First-principles data

## Na2EuIO6 (P2_1/c)
r2SCAN results
electron density of states mass: 11 m_e
effective density of conduction states at 300 K: 9e+20 per cm³
distance to the next conduction band of its spin: 0.00 eV
distance to the conduction bottom of the other spin: 2.65 eV
hole mass: 2.9 m_e
hole density of states mass: 2.0 m_e

## PdSe2Cl2 (C2/m)
HSE06 results
calculated least direct gap: 0.65 eV
calculated band gap with spin-orbit coupling: 0.53 eV

## AgGa2Te3I (Cm)
r2SCAN+rVV10 shifted to the HSE06 gap results
calculated onset above band gap: 0.39 eV
onset of direct absorption at 10 per μm: 2.64 eV
direct absorption at 589 nm: 3.5 per μm
efficiency of an ideal solar cell 0.5 μm thick by direct absorption: 25.5 %

## FeCo4Ge (C2/m)
r2SCAN results
resistivity times mean free path along worst axis: 16.0 ×10⁻¹⁶ Ω m²
spin polarisation of current: 66 %